Simulation summary

La2Ge2VN5 (space group P-421m)
functional: r²SCAN
density: 5.59 g/cm³
energy above competing phases: 107 meV/atom
cohesive energy: 5.40 eV/atom